DFT results

hybrid DFT (HSE06) predicts that a silicon vacancy complexed with an arsenic atom occupying a silicon lattice site (V_Si–As_Si) in 4H-SiC (4H, charge state -1, S = 1, kk configuration on the Si sublattice, approx. C1 symmetry) has a spin population summed over all As atoms of 0.00 electrons, a spin population summed over all C atoms of 1.90 electrons and a spin population summed over all Si atoms of 0.10 electrons.

PBEsol on HSE06 geometries predicts that interstitial As in zinc-blende GaAs (F-43m) (charge 0, spin 1/2, about Cs symmetry) has a spin population summed over all As atoms of 0.79 electrons and a spin population summed over all Ga atoms of 0.21 electrons.

DD-PBE0 on HSE06 geometries predicts that an arsenic atom occupying a nitrogen lattice site (As_N) in beta-Si₃N₄ (S = 1/2 center of charge -3 and roughly C1 symmetry, on the N site coordinated by 3 Si at 1.74 Å on average) (remark: this charge is never the stable one) has a spin population summed over all As atoms of 0.24 electrons, a spin population summed over all N atoms of 0.26 electrons and a spin population summed over all Si atoms of 0.49 electrons.

PBEsol on HSE06 geometries gives As on Si's site next to Zn on Si's site in diamond cubic Si (Fd-3m) (charge +1, spin 1, about C3v symmetry) (remark: the ground state is unsure; probably depends on the cell's size) a spin population summed over all As atoms of 0.01 electrons, a spin population summed over all Si atoms of 1.84 electrons and a spin population summed over all Zn atoms of 0.15 electrons.

PBEsol on HSE06 geometries predicts that the arsenic–vacancy pair (V_C–As_C) in cubic diamond (C) (+1 charge state, S = 1, nearly D3d) has a spin population summed over all As atoms of 0.03 electrons and a spin population summed over all C atoms of 1.98 electrons.

PBEsol on HSE06 geometries predicts that an arsenic atom occupying a silicon lattice site complexed with an arsenic atom occupying a silicon lattice site (As_Si–As_Si) in alpha-quartz SiO₂ (charge state +1, total spin 1/2, approximate point group C1) (remark: this charge is never the stable one) has a spin population summed over all As atoms of 0.36 electrons, a spin population summed over all O atoms of 0.63 electrons and a spin population summed over all Si atoms of 0.02 electrons.